Computed values

## Ti3S2Se4 [P3m1], -0.5% biaxial strain in the (0001) plane
r²SCAN+D3(BJ) results
DOS near EF (about ±0.2 eV): 0.207 states/eV per atom
total energy per atom referenced to zero strain: 0.525 meV per atom
mean in-plane stress (negative in compression): -0.732 GPa

## W3SSe5 [P3m1]
rev-vdW-DF2 results
DOS near EF (about ±0.2 eV): 0.418 states/eV per atom

## ZrV5Sn2 [P-4m2, no. 115]
DFT (r2SCAN) results
DOS near EF (about ±0.2 eV): 1.014 states/eV per atom

## nickel monotelluride (NiTe) [R-3m, no. 166]
optB86b-vdW results
DOS near EF (about ±0.2 eV): 0.684 states/eV per atom
mean Fermi velocity ⟨vF⟩: 5.020 10⁵ m/s